Calculated properties

a-HfO2/1L-WS2 heterostructure, O atom (bonded to 3 Hf at 2.04 to 2.51 Å; 1.9 Å from the defect's centre; 2.8 Å into the amorphous HfO2 from the interface) at an O vacancy (charge +2; 2.1 Å into the amorphous HfO2 from the interface) in a stack; HSE06 on HSE06+D3(BJ) geometries (remark: one small model of the interface; includes a wider rearrangement of the stack); ground-state O partial charge from intrinsic atomic orbitals: -0.81 e
(01-12) GaF3 at the fivefold site, ligand transfer F* + BCl3 → Cl* + BFCl2, which hands Cl to a top Ga atom (originally bonded to 5 F; already with 2 Cl in place of as many F), 2.01 nm² cell; transition-state theory on RPBE//r2SCAN+rVV10 (remark: r2SCAN+rVV10 missed its lab check on barriers; a higher saddle may lie on the way; other bonds change too; the saddle covers only a later part of the step); log10 of the reaction rate per free site (s⁻¹) from the gas at 1 Torr and 150 °C: -15.9; log10 of the reaction rate per free site (s⁻¹) from the gas at 1 Torr and 250 °C: -12.7; log10 of the reaction rate per free site (s⁻¹) from the gas at 1 Torr and 350 °C: -10.4
Hf0.5Zr0.5O2 + 3.12 at.% Sr (cation basis), orthorhombic Pbca, antipolar, with 1.56% of O sites empty to balance the dopant charge, clamped to the polar phase's (111) plane at 0% biaxial strain, in its own lowest orientation, one quasi-random Zr16Hf15SrO63 cell; PBEsol (remark: not checked against measurements); relative energy (polar Pca2_1 film = 0): -12.4 meV per formula unit
4H-silicon carbide, Ir_i, 4H polytype, charge +1, atom: Si with 3 C at 1.81 to 2.00 Å and 1 Ir at 2.18 Å, 2.2 Å from the defect; PBEsol ΔSCF on r2SCAN geometries (remark: such values missed their lab check; the frozen core may make Si's shifts 10 to 20% too large); silicon 2p core-electron binding energy minus its value at the same site in the defect-free lattice: 0.38 eV; Si 2p core-level shift with respect to the site-averaged pristine bulk value: 0.35 eV
bixbyite indium oxide, Ge_In-Mg_In complex, charge +1, spin 1/2, on the In site with 6 O at a mean 2.18 Å and the In site with 6 O at a mean 2.19 Å, about C1 symmetry, nucleus: In with 6 O at 2.16 to 2.32 Å, 2.32 Å from the atom with the most spin; r2SCAN on HSE06 geometries (remark: a lower, rearranged state exists; the isotropic part lacks core polarization); A_iso(¹¹⁵In): -57.2 MHz; axial hyperfine parameter b for indium-115 (with A∥ = a + 2b): -2.06 MHz
tetragonal SrTiO3 in I4/mcm, Re on Ti's site, charge +2, spin 1/2, about C1 symmetry, nucleus: O with 1 Re at 1.91 Å, 1 Ti at 2.09 Å and 2 Sr at 2.73 Å, 1.91 Å from the atom with the most spin, mean of 2 alike; HSE06 (remark: some of the distortion may be the host's own); isotropic ¹⁷O hyperfine constant A_iso: -4.26 MHz; ¹⁷O anisotropic HFCC A_aniso (A∥ = A_iso + 2A_aniso): -13.5 MHz; e²qQ/h for ¹⁷O: -2.88 MHz; asymmetry parameter η: 0.82; N↑ − N↓ in the atom's Voronoi cell: 0.083 electrons; spin-up minus spin-down s occupation in the atom's PAW sphere: 0.001 electrons
In4AsP3 in No. 215, Pt_i, an ordered alloy; HSE06; dNN(Pt–P) at q = +1: 2.30 angstrom
HfO2/SiO2 on s-Si0.5Ge0.5(001) (pseudomorphic to Si), O atom (bonded to 2 Si at 1.65 to 1.66 Å with an angle of 160°; 2.8 Å from the defect's centre; 2.4 Å into the amorphous SiO2 from the Si0.5Ge0.5/SiO2 interface at the channel's upper face) at a Si dangling bond (backed by one Ge, one O and one Si) with added OH (charge 0; 0.2 Å into the amorphous SiO2 from the Si0.5Ge0.5/SiO2 interface at the channel's upper face) in a stack; HSE06 ΔSCF (remark: atoms' shifts narrowly missed their lab check; one small model of the interface; the alloy is an ordered stand-in); O 1s chemical shift relative to the same atom in the absence of the defect: 0.19 eV
m-zirconia, Y_Zr, net spin 2 μB at charge +1 and 1 μB at charge 0, in a metastable form at charge +1; HSE06 (remark: the same atoms are lower as another defect; the host itself traps this carrier about as well); (+/0) level relative to the valence band maximum: 0.27 eV; (+/0) level's depth below the conduction band minimum: 5.02 eV
hexagonal 2H-MoTe2 (P63/mmc) with Te sites 1% occupied by S (2.6×10²⁰ dopants/cm³), bulk layered crystal, periodic array of neutral dopants, at the undoped r2SCAN+rVV10 lattice, no spin-orbit coupling; LAK on r2SCAN+rVV10 geometries (remark: not checked against measurements); host-band free-carrier density normalised to the dopant density: 0.00
the aqueous cleavage of the In-N bond of InCl2(H2O)-NHIn(OH)2(H2O) (a cluster model of InN) by HCl, 3 further explicit waters, etchant at 1 mol/L, its parts already together, a path on which the metal first binds the new group; r2SCAN-D4/SMD//B3LYP-D4 (remark: this method missed its lab check; the metal has fewer neighbors than in many solids, so may react far more easily than its film; the metal may hold too few waters; ωB97M-V's barriers on metals are below measured ones; forms with a further bridge, which can be much lower, were left out); Gibbs free energy barrier at 25 °C (largest rise from the reactants or any preceding minimum): 60.1 kJ/mol; base-10 logarithm of the per-bond Eyring rate in s⁻¹ at 25 °C and a pre-associated etchant concentration of 1 mol L⁻¹: 2.3
amorphous Nb2O5 network, reaction Nb-O + CH3OH → Nb-OCH3 + H-O of one molecule with one Nb-O bond, at one 2.15 Å bond picked as typical, with the attacked Nb bonded to 6 O, and the leaving O to 3 Nb at angles of 118° and 131° to the bond; r2SCAN+rVV10 (remark: barely checked against measurements; a learned potential made the glass; other bonds change too; probably about 0.2 eV too low, to judge by coupled cluster on molecules; the search is unsure in glasses with a metal; includes the molecule's move from another atom, where it may react more easily; the attacked bond doesn't fully break); E_act with respect to the molecule's most favorable state next to the bond: 1.44 eV
elementary step *CH3F → *CH3 + *F on the Ni/Si-terminated (010) facet of NiSi in the cell setting with b < a < c; RPBE//rev-vdW-DF2 (remark: a structure isn't fully relaxed); TS energy vs. gas-phase reactant: 0.80 eV
RhAl in Pm-3m, in shear on (110) along [1-11], other stresses relaxed; RPBE (remark: the same calculation in r2SCAN missed its lab check); τ_ideal (true shear stress, first peak): 12.1 GPa
wurtzite AlN in P63mc, K on Al's site, charge -1, spin 1/2, about Cs symmetry, nucleus: Al with 4 N at 1.88 to 1.90 Å, 3.2 Å from the atom with the most spin, mean of 2 alike; r2SCAN on HSE06 geometries (remark: the isotropic part lacks core polarization); ²⁷Al isotropic hyperfine coupling constant: 1.20 MHz; axial part b of the aluminum-27 hyperfine interaction (A∥ = A_iso + 2b): 0.50 MHz
Mo(CH2CHCHCH2)2 + SiH2Cl2 → MoH(CH2CHCHCH2)2(SiHCl2) (gas phase, oxidative addition); ωB97X-D3(BJ) (remark: the bond is only partly broken in the product); molar reaction entropy ΔrS at T = 298 K and p = 1 bar: -200.0 J/(mol K); vibrational zero-point term in ΔrH: 13.4 kJ/mol
amorphous In-Ga-O with In:Ga = 1:1, O atom (bonded to 3 In; 3.39 Å from the defect) at interstitial H (charge -1; as a hydroxyl; nearest metals Ga at 2.3 Å, Ga at 2.6 Å, In at 2.6 Å, Ga at 2.7 Å and In at 2.7 Å); HSE06 on r2SCAN geometries (remark: such values missed their lab check; a learned potential made the glass; metals trap two of the electrons, and in HSE06 such forms are almost never as stable as charge +1; includes a lasting rearrangement of the glass); C_Q (e²qQ/h) of ¹⁷O: 5.09 MHz
H/Si(100)-(2×1) at 1 ML coverage (one H on each dimerized Si), those unreacted Si-H bonds that were held in place (6 per cell) around the step Si-H* + SiMe3Cl → Si-SiMe3* + HCl, 1.2 nm² cell; finite-field PBEsol (remark: not checked against measurements; the product may have lower forms; each bond is taken as a local mode); total IR int. of their str. modes (after step, out-of-plane E-field): 70 km/mol
rebonded SB step model of otherwise clean Si(001)-(2 × 1), reaction CH3* + H* → CH4(g) (recombinative desorption) at two neighbouring rebonded atoms at a step's foot (Ge-CH3 and Ge-H), 4.73 nm² cell; r2SCAN+rVV10 (remark: a structure isn't fully relaxed; other bonds change too; the steps were kept buckled, though a level form with spins is lower in some methods); zero-point energy correction to the reaction energy to the separated products: 0.00 eV
the reaction Rh(acac)(CO)2* → Rh(CH3C(O)CHC(CH2)O)(CO)2* + H* on Rh(111) precovered with 11.4 Al per nm², 1.57 nm² cell, acac: acetylacetonate; harmonic transition-state theory on rev-vdW-DF2 (remark: this method missed its lab check on clean surfaces' barriers; the layer has a lower arrangement that the search missed; the surface itself rearranges; the search may have missed a lower arrangement of the layer; may be too fast, as any rise to the separated fragments isn't counted; further bonds break past the saddle); reactive sticking coefficient at 300 °C (log10): 0.0
amorphous In-Ga-Zn oxide (In:Ga:Zn = 2:1:2), Zn atom (bonded to 4 O; 3.04 Å from the defect) at an O vacancy holding one H (charge -1; as H on metal; the missing O was bonded to 1 In, 1 Ga and 1 Zn; nearest metals Ga at 1.5 Å, Zn at 1.9 Å, In at 2.0 Å, Zn at 3.4 Å and Zn at 3.7 Å); r²SCAN (remark: not checked against measurements; a learned potential made the glass; it may ionize in a larger cell; metals trap two of the electrons, and in HSE06 such forms are almost never as stable as charge +1; without the cell's charged background, about 0.2 eV higher per unit of positive charge; with the core hole its sign may differ); initial-state Zn 1s core-level binding energy shift relative to the Zn average in the defect-free film: 0.21 eV; initial-state Zn 1s core-level shift (CLS) from the same atom's binding energy in the pristine structure: 0.18 eV
chlorinated monoclinic HfO2(-111) (2.3 terminal Cl nm⁻², 6.9 bridging Cl nm⁻²), one impact of a neutral 15 eV Ar atom, incident along the normal, aimed at a point 0.1 Å from the highest Hf atom, on a line that passes 0.10 Å from Hf at the top and 1.27 Å from O 1.5 Å below the top, slab at 0 K, depths below the host's highest atom, negative above it; r2SCAN molecular dynamics (remark: one trajectory, not a mean); projectile depth position (t = 54.8 fs): -1.93 angstrom; projectile depth position (t = 68.4 fs): -2.50 angstrom; projectile depth position (t = 81.9 fs): -3.13 angstrom; projectile depth position (t = 95.1 fs): -3.75 angstrom; projectile depth position (t = 108.2 fs): -4.38 angstrom; projectile depth position (t = 121.3 fs): -5.01 angstrom
ZB gallium arsenide, migration of the Zn interstitial, path: the lowest for long-range travel, charge 0; HSE06; migration barrier: 1.32 eV
amorphous In-Ga-Zn oxide (In:Ga:Zn = 2:1:3), Zn atom (bonded to 5 O; to 4 O without the defect; 3.44 Å from the defect) at interstitial H (charge -1; as H on metal; nearest metals Ga at 1.6 Å, In at 1.9 Å, Zn at 2.7 Å, Zn at 3.0 Å and Ga at 3.2 Å); LAK on r2SCAN geometries (remark: such values missed their lab check; a learned potential made the glass; usually not the lowest form at this charge); ⁶⁷Zn NMR quadrupolar coupling parameter C_Q: 13.8 MHz
gas-phase protonolysis TS for Ga(CH3)3 + PH3 → Ga(CH3)2(PH2) + CH4, singlet path; ωB97X-D3(BJ); length of the forming H–C bond: 1.53 angstrom; Mayer bond order (MBO) of the H–C bond being formed: 0.30
previously adsorbate-free (110) face of rutile-structure GeO2 in which 2 bromine atoms take the place of each of 2.8 oxygen atoms per nm², 1.07 nm² cell; r2SCAN+rVV10 (remark: sensitive to the slab's thickness); average Bader charge, before surface modification, on surface Ge atoms that receive 1 added Br: 2.55 e; mean net atomic charge (Bader) after modification, surface Ge with 1 added Br neighbors: 2.43 e; initial mean bond distance to back-bonded O neighbors, intact bonds, for surface Ge that takes up 1 added Br: 1.907 angstrom; dbb(Ge–O), mean over intact back bonds, after modification, surface Ge bonded to 1 added Br: 1.901 angstrom
amorphous Ga-Zn oxide (Ga:Zn = 5:1), Ga atom (bonded to 6 O; 3.56 Å from the defect) at interstitial H (charge -1; as H on metal; nearest metals Zn at 1.7 Å, Ga at 1.7 Å, Zn at 2.5 Å, Ga at 2.9 Å and Ga at 3.1 Å); r²SCAN (remark: not checked against measurements; a learned potential made the glass; usually not the lowest form at this charge; without the cell's charged background, about 0.2 eV higher per unit of positive charge; with the core hole its sign may differ); initial-state Ga 1s core-level binding energy shift relative to the Ga average in the defect-free film: -0.62 eV; initial-state Ga 1s core-level shift (CLS) from the same atom's binding energy in the pristine structure: -0.31 eV
amorphous Ga-Zn-O with Ga:Zn = 1:5, O atom (bonded to 1 Ga and 3 Zn; 3.92 Å from the defect) at interstitial H (charge -1; as a hydroxyl; nearest metals Zn at 2.5 Å, Zn at 2.6 Å, Zn at 2.7 Å, Zn at 2.8 Å and Zn at 2.9 Å); HSE06 on r2SCAN geometries (remark: such values missed their lab check; a learned potential made the glass; metals trap two of the electrons, and in HSE06 such forms are almost never as stable as charge +1; includes a lasting rearrangement of the glass); C_Q (e²qQ/h) of ¹⁷O: 3.43 MHz
gaseous MeCH=NH, name: ethanimine; binary-encounter-Bethe (BEB) theory on G0W0 levels//ωB97X-D3(BJ) (remark: not checked against measurements); total electron impact ionisation cross-section at 100 eV: 7.49 Å²; total electron impact ionisation cross-section at 200 eV: 6.00 Å²; total electron impact ionisation cross-section at 500 eV: 3.54 Å²; total electron impact ionisation cross-section at 1000 eV: 2.15 Å²
monoclinic gallium oxide, Be_Ga-C_O complex, charge 0, spin 1/2, on the Ga site with 4 O at a mean 1.84 Å and the O site with 3 Ga at a mean 1.87 Å, about C1 symmetry, nucleus: Ga with 3 O at 1.83 to 1.89 Å and 1 C at 1.96 Å, 1.96 Å from the atom with the most spin; PBEsol on HSE06 geometries (remark: this charge is never the stable one); e²qQ/h for ⁶⁹Ga: -37.8 MHz; N↑ − N↓ in the atom's Voronoi cell: 0.019 electrons
CH3NH adsorbed on the Al/Cu-terminated (001) surface of η2-CuAl, indexed with b < c < a; rev-vdW-DF2 (remark: this method missed its lab check); E_form (ref. CH4(g), NH3(g), H2(g)): -0.32 eV
elementary step MoO2Cl2* → MoO2Cl* + Cl* on Cl-covered Mo(321) with 7.2 preadsorbed Cl atoms per nm², 1.11 nm² cell; harmonic transition-state theory on RPBE//rev-vdW-DF2 (remark: the layer rearranges into a higher form than its reference, and a lower one may exist; the saddle is mainly another motion than the bond's breaking; may be too fast, as any rise to the separated fragments isn't counted); lg(k_fwd/s⁻¹) at 200 °C: 8.5; lg(k_fwd/s⁻¹) at 300 °C: 9.3; lg(k_fwd/s⁻¹) at 400 °C: 9.8; log10 of the reactive uptake coefficient at 300 °C, excluding site blocking by the layer: -6.9